regular O atom (as a self-trapping site) near the interface of amorphous HfO2 on amorphous SiO2, 0.3 Å into the amorphous HfO2 from interface 1, at a site bonded to 1 Hf + 1 Si, Fermi level at the VBM of amorphous HfO2 by HISS (remark: one site in one model; not checked against measurements) → formation energy from the neutral site as built (charge 0) 0.00 eV
regular Si-Si bond near the interface of SiO2 on Si(001) under 1.5% biaxial compression, 1.6 Å into the Si from interface 1, at a site bonded to 1 O + 3 Si, Fermi level at the VBM of Si by HSE06 (remark: one site in one model; not checked against measurements) → formation energy from the neutral site as built (charge 0) 0.00 eV
a regular Si-Si bond near the interface of Si4O5N2 on Si(001), 1.0 Å into the Si from interface 1, at a site bonded to 1 O + 3 Si, Fermi level at the VBM of Si by HSE06 (remark: one site in one model; not checked against measurements) → formation energy from the neutral site as built (charge +2) 1.33 eV, formation energy from the neutral site as built (charge 0) 0.00 eV